Calculated properties

DFT-PBEsol predicts that O diffusing along the Σ11 (113)[11̄0] STGB of fcc Ag (remark: the same calculation in r2SCAN missed its lab check) has an excess energy of O on a substitutional site over the most favorable O configuration there of 0.80 eV and an interstitial oxygen energy relative to the most stable oxygen state there of 0.00 eV.
DFT-r2SCAN predicts that diffusion of oxygen atoms through the body-centred cubic tungsten lattice (remark: this method missed its lab check) has an excess energy of O on a substitutional site over the most favorable O configuration there of 0.28 eV and an interstitial oxygen energy relative to the most stable oxygen state there of 0.00 eV.
DFT-PBEsol predicts that O diffusion along the coincidence interface of Cu(111) with N-terminated WC-type TaN(0001) (coincidence-site match of 4:3 surface cells, θ = 30°, TaN strain -0.6%, -0.6%) (remark: the same calculation in r2SCAN missed its lab check; an idealized interface) has an excess energy of O on a substitutional site over the most favorable O configuration there of 0.00 eV and an interstitial oxygen energy relative to the most stable oxygen state there of 0.19 eV.
DFT-PBEsol predicts that O grain boundary diffusion along the Σ9 (221)[11̄0] symmetric tilt boundary in fcc Au (remark: the same calculation in r2SCAN missed its lab check) has an excess energy of O on a substitutional site over the most favorable O configuration there of 0.42 eV and an interstitial oxygen energy relative to the most stable oxygen state there of 0.00 eV.